Simulation summary

Ba4Cr2S4I5 (I4/m) by r2SCAN+rVV10 -> CBM spin splitting 0.00 eV
FeVF6 (P21/c, #14) by r2SCAN -> CBM spin splitting 1.92 eV
Na2CrF4 (P21/c, #14) by r2SCAN -> CBM spin splitting 0.03 eV
cesium chromium triiodide (C2/c, #15) by r2SCAN -> CBM spin splitting 0.00 eV